Computed values

Formula & Symmetry & Case & Functional & Remark & Result \\
\hline
amorphous SiO2 & - & reaction Si-O + H2 → Si-H + H-O of one molecule with one Si-O bond, at one 1.63 Å bond picked as typical, with the attacked Si bonded to 4 O, and the leaving O to 2 Si at an angle of 142° to the bond & rev-vdW-DF2 on r2SCAN+rVV10 geometries & barely checked against measurements; a learned potential made the glass; probably about 0.2 eV too low, to judge by coupled cluster on molecules & transition-state energy (relative to the free gas and the empty glass) 2.63 eV; activation barrier (from the molecule's lowest state beside the bond) 2.76 eV \\
gas-phase dissociative ionization e⁻ + PCl2(NHMe) → PCl(NHMe) + Cl⁺ + 2 e⁻ & - & - & ωB97M-V//ωB97X-D3(BJ) & not checked against measurements & thermochemical threshold energy at 0 K 16.56 eV \\
isolated slab with 5 metal-atom layers built from bulk P42/nmc HfO₂ in the (101) orientation & - & hkl in the 3.6 × 3.6 × 5.2 Å cell setting, 1 H₂O/45 Å² adsorbed on each face & r2SCAN on r2SCAN+rVV10 geometries & not checked against measurements; sensitive to the arrangement of H & magnitude of the difference between its faces' vacuum levels 0.02 eV \\
otherwise H-covered Si(001)-2×1 & - & reaction SiH3Cl(g) → SiH3* + Cl* (dissociative adsorption) at the two atoms of one dimer (bare Si and bare Si), 2.36 nm² cell & transition-state theory on RPBE//r2SCAN+rVV10 & r2SCAN+rVV10 missed its lab check on barriers & log10 of the rate of crossing the barrier in s⁻¹ (from the gas at 1 Torr, per free site, 400 °C) -0.6; log10 of the rate of crossing the barrier in s⁻¹ (from the gas at 1 Torr, per free site, 600 °C) 0.0; log10 of the rate of crossing the barrier in s⁻¹ (from the gas at 1 Torr, per free site, 800 °C) 0.4; log10 of the rate of crossing the barrier in s⁻¹ (from the gas at 1 Torr, per free site, 1000 °C) 0.8 \\
hydroxylated (0001) surface of α-Al₂O₃ with a bridging OH density of 15.3 nm⁻² & - & F atom (bonded to Nb; accepting an H bond from O; one of 5 alike) of intact adsorbed NbF5, adsorption density 0.73 nm⁻² & PBEsol ΔSCF on r2SCAN+rVV10 geometries & not checked against measurements; a bond of the surface opens; less sure, as electrons probably drifted into a level that the hole pulls down & core-level F 1s binding-energy shift (relative to F bonded to Nb in gaseous NbF5, 1.84 Å from its heavy neighbour) -3.22 eV \\
amorphous GaZnO_x (Ga/Zn = 2/1) & - & O atom (neighbours Ga at 1.88 Å (which has 4 O), Ga at 1.93 Å (3 O), Zn at 2.10 Å (5 O), Zn at 2.19 Å (4 O); 2.89 Å from the defect) at an O vacancy holding one H (charge 0; as H on metal; the missing O was bonded to 2 Ga and 1 Zn; nearest metals Ga at 1.7 Å, Ga at 2.1 Å, Zn at 2.2 Å, Ga at 3.1 Å and Ga at 3.3 Å) & LAK on r2SCAN geometries & a learned potential made the glass; it may ionize in a larger cell; this form is never the stable one in HSE06 & net s spin on the atom (in its PAW sphere) 0.009 electrons; net p spin on the atom (in its PAW sphere) 0.058 electrons \\
aqueous conversion of [Ba(NO3)(H2O)8]⁺ (distorted capped square antiprismatic, singlet, ligand bound by 1 O) to [Ba(NO3)(H2O)7]⁺ (capped square antiprismatic, singlet, ligand bound by 2 O) & - & balanced by liquid water; ligand, in any protonation state: nitrate & r2SCAN-D4/SMD//B3LYP-D4 with no outer waters & not checked against measurements & standard Gibbs energy change at 25 °C -17.1 kJ/mol \\
the gas-phase dissociative electron attachment e⁻ + InMe(NiPr2) → In(NiPr2)⁻ + CH3 & - & - & B2GP-PLYP-D3(BJ)//ωB97X-D3(BJ) & not checked against measurements & thermochemical threshold energy at 0 K 0.59 eV \\
TiN (100), bare & - & reaction [C5H7O2]* + TiCl4 → Cl* + [C5H7O2]TiCl3* at a full inhibitor layer of acetylacetone (enol) (bound by Hacac → C5H7O2* + ½ H2; 3.4 per nm²), 1.78 nm² slab cell, gas phase at 10 Pa & transition-state theory on optB88-vdW//r2SCAN+rVV10 & not checked against measurements; from a constrained structure, not a true saddle; in the adsorbed product the ligand only bridges to the surface; other bonds change too; the adsorbed precursor is ionized, so this holds only at about one per cell; the product can fall back, so it assumes a further step that takes 1 s; the top may be a constrained point on the way into the layer; with estimated vibrations & log10 of the net rate per site in s⁻¹, ignoring competing reactions (150 °C) -13.2; log10 of the net rate per site in s⁻¹, ignoring competing reactions (250 °C) -10.9; log10 of the net rate per site in s⁻¹, ignoring competing reactions (350 °C) -10.7 \\
TiO₂:Ga (anatase, 3 Ga_Ti and 1 Ga_int in 16 formula units) & - & energetically preferred among sampled configurations, mechanically free, P1 structure & r2SCAN+rVV10 & not checked against measurements & mean bond length of Ti 1.945 Å; effective coordination number of Ti 5.8; mean bond length of Ga 1.948 Å; effective coordination number of Ga 5.6 \\
EtOH adsorbed on Ge(100)-(2×1), with one OH and one H on each dimer, and every OH on the same side of the row & - & molecular adsorption, coverage 0.78 nm⁻² & rev-vdW-DF2//r2SCAN+rVV10 & not checked against measurements & adsorption energy (negative if bound) -0.78 eV \\
Al adatom on Al/Mo-terminated A15 Mo3Al(100) & - & without reconstruction, thermodynamically most stable termination & PBEsol + transition-state theory with r2SCAN vibrations & the same calculation in r2SCAN missed its lab check on pure metals' adatoms; this ideal face wouldn't be stable in equilibrium & log10 of the defect's own diffusion coefficient in cm²/s at 300 °C (along the faster of two perpendicular surface axes) -12.0 \\
the gas-phase dissociative ionization e⁻ + Co(SiCl3)(CO) → Co(SiCl3) + CO⁺ + 2 e⁻ & - & - & ωB97M-V//ωB97X-D3(BJ) & not checked against measurements & thermochemical threshold energy at 0 K 15.48 eV \\
bare Ir(111) & - & (dimethylamino)trimethylsilane adsorbed, 1.02 nm² cell & transition-state theory on r2SCAN+rVV10 & - & Arrhenius activation energy of molecular desorption (250 °C) 1.35 eV; log10 of the prefactor of molecular desorption in s⁻¹ (250 °C) 18.8; log10 of the rate constant of molecular desorption in s⁻¹ (150 °C) 2.7; log10 of the rate constant of molecular desorption in s⁻¹ (250 °C) 5.8; log10 of the rate constant of molecular desorption in s⁻¹ (350 °C) 7.9; log10 of the rate constant of molecular desorption in s⁻¹ (450 °C) 9.3 \\
F interstitial at the Σ5 (310)[001] symmetric tilt GB of CsCl-structured NiAl & - & solute coverage 1.29 atoms/nm² & r2SCAN & not checked against measurements & segregation energy from the same sort of site in bulk NiAl (negative if bound) (most stable site) -2.26 eV \\
gaseous La(OH) & - & name: hydroxolanthanum & ωB97X-D3(BJ) & - & La-O distance 2.095 Å \\
gas-phase Ir(CO)(NO) fragmentation yielding Ir(NO) and CO & - & - & ωB97M-V//ωB97X-D3(BJ) & not checked against measurements & bond dissociation energy at 0 K 2.34 eV \\
aqueous-phase Si–H scission of SiH₃-H by the OH⁻ ion & - & with 3 extra explicit water molecules and 1 M etchant, via an associative route other than the lowest route identified & r2SCAN-D4/SMD//B3LYP-D4 & this method missed its lab check & Gibbs energy barrier at 25 °C (largest rise from the reactants or any minimum reached first) 65.1 kJ/mol \\
rhodium monosilicide (RhSi) & Pnma & exchange of a host Si atom with a neighboring Si vacancy, jump vector (0.13, -0.5, -0.5) in fractional coordinates, jump length 3.62 Å & RPBE + a wind-force scattering model & the same calculation in r2SCAN missed its lab check; may be far off, as the crystal has few carriers; its sign is often wrong in transition metals & electron-wind coefficient K, the wind's effective charge times the resistivity (negative if pushed along the electron flow) (current along the jump) 529 μΩ cm \\
the gas-phase dissociative ionization e⁻ + MoO2Cl(OiPr) → MoOCl(OiPr)⁺ + O + 2 e⁻ & - & - & r2SCAN-D4//ωB97X-D3(BJ) & not checked against measurements & thermochemical threshold energy at 0 K 14.37 eV \\
reaction Sc(cyclo[CCHCHCHCH])CpCl* → ScCpCl* + cyclo[CCHCHCHCH]* on Al/Sc-terminated Al3Sc(111) & - & - & rev-vdW-DF2 & - & Sc-C distance in the transition state (breaking bond) 3.43 Å; magnitude of the transition state's imaginary frequency (rigid slab) 89 cm-1; net Bader charge on the adsorbate in the transition state -1.21 e; zero-point correction to the forward barrier 0.00 eV \\
amorphous mixed oxide of indium, gallium and zinc in the atomic proportions 4:1:1 & - & O atom (bonded to 2 In, 1 Ga and 1 Zn at 1.88 to 2.33 Å), pristine structure from quench run 1 & r2SCAN with semicore states & such values missed their lab check; a learned potential made the glass & quadrupole coupling C_Q of ¹⁷O 3.87 MHz \\
oxygen vacancy in low-density amorphous InGaZnO₄ (4.75 g/cm³) & - & sample #2, 168 atoms & DD-PBE0 + transition-state theory with r2SCAN prefactors & a learned potential made the glass; not checked against measurements; the highest saddle's energy is only estimated & log10 of the defect's diffusivity in cm²/s (at 100 °C, Fermi level at the conduction band minimum, with trapping at charge 0) -47.3; log10 of the defect's diffusivity in cm²/s (at 200 °C, Fermi level at the conduction band minimum, with trapping at charge 0) -37.2; log10 of the defect's diffusivity in cm²/s (at 300 °C, Fermi level at the conduction band minimum, with trapping at charge 0) -30.6; log10 of the defect's diffusivity in cm²/s (at 400 °C, Fermi level at the conduction band minimum, with trapping at charge 0) -26.0 \\
interstitial O at the coincidence interface of Al3Sc(111) with Ru(0001) & - & one solute atom per 0.87 nm², matched at 3:13 surface cells, rotated by 16.1°, Ru strained by 2.7% and 2.7% & r2SCAN & this method missed its lab check; an idealized interface, with no sites tried inside the Ru; the conductor would break within itself first & Rice-Wang change in the work of separation per solute atom (negative if embrittling) (solute on the Al3Sc fracture surface) -1.13 eV; change in the work of separation per area (solute on the Al3Sc fracture surface) -0.21 J/m² \\